Formula  Space group  Case  Theory  Remark  HSE06 mean hole effective mass mh* [m0]  observed
SnP  R3m  carriers: holes  HSE06 with spin-orbit coupling where it matters, averaged at 300 K, over all directions  -  0.22  -
ordered Sn0.5Si0.5As  P3m1, #156  carriers: holes  HSE06 with spin-orbit coupling where it matters, averaged at 300 K, over all directions  -  0.25  -
LiRhTiO4  Imma  -  HSE06 with spin-orbit coupling where it matters, averaged at 300 K, over all directions  -  1.86  -
Tc2CdO8  P-3m1, #164  -  HSE06 with spin-orbit coupling where it matters, averaged at 300 K, over all directions  -  3.62  -
TlScSe2  R-3m  -  HSE06 with spin-orbit coupling where it matters, averaged at 300 K, over all directions  -  0.24  -
LiSbSe2  Fd-3m  carriers: both  HSE06 with spin-orbit coupling where it matters, averaged at 300 K, over all directions  -  0.75  -
alpha-GeTe  R3m, #160  -  HSE06 with spin-orbit coupling where it matters, averaged at 300 K, over all directions  -  0.20  hole mass 0.3 m_e (2e+20 carriers per cm³, density-of-states)
VAgO3  Fmmm, #69  -  HSE06 with spin-orbit coupling where it matters, averaged at 300 K, over all directions  -  1.28  -
CaGa3N3  R3m  -  HSE06 with spin-orbit coupling where it matters, averaged at 300 K, over all directions  -  0.50  -
TlLiS  R-3m, #166  -  HSE06 with spin-orbit coupling where it matters, averaged at 300 K, over all directions  -  0.48  -
SnBaO2  Cc, #9  -  HSE06 with spin-orbit coupling where it matters, averaged at 300 K, over all directions  -  0.68  -
Ge2SiAs3  C2/m, #12  carriers: holes  HSE06 with spin-orbit coupling where it matters, averaged at 300 K, over all directions  -  0.48  -
ZrSe2S  P21/m  carriers: both  HSE06 with spin-orbit coupling where it matters, averaged at 300 K, over all directions  -  1.31  -
LiH  Fm-3m  -  HSE06 with spin-orbit coupling where it matters, averaged at 300 K  -  0.46  -
Sr6PbFe4O10Cl6  P4/mmm  carriers: holes  HSE06 with spin-orbit coupling where it matters, averaged at 300 K, over all directions  without spin-orbit coupling  0.28  -
ordered Ge0.75Si0.25S2  I-4, #82  -  HSE06 with spin-orbit coupling where it matters, averaged at 300 K, over all directions  -  3.11  -
Sr2CdP2  Cmc21  carriers: both  HSE06 with spin-orbit coupling where it matters, averaged at 300 K  -  0.56  -
α-PbF2  Pnma, #62  carriers: both  HSE06 with spin-orbit coupling where it matters, averaged at 300 K  -  1.70  -
VTl3O4  Imm2, #44  -  HSE06 with spin-orbit coupling where it matters, averaged at 300 K, over all directions  -  0.91  -
W2As4Te3Se  Pm  carriers: holes  HSE06 with spin-orbit coupling where it matters, averaged at 300 K, over all directions  -  0.80  -
TlErSe2  R-3m  -  HSE06 with spin-orbit coupling where it matters, averaged at 300 K  without spin-orbit coupling  0.26  -
Ti7MnPb8O24  P4mm, #99  carriers: holes  HSE06 with spin-orbit coupling where it matters, averaged at 300 K  without spin-orbit coupling  0.53  -
Be3H2F4  C2, #5  -  HSE06 with spin-orbit coupling where it matters, averaged at 300 K, over all directions  -  2.32  -
Ta2SnO6  P-31m, #162  -  HSE06 with spin-orbit coupling where it matters, averaged at 300 K, over all directions  -  0.61  -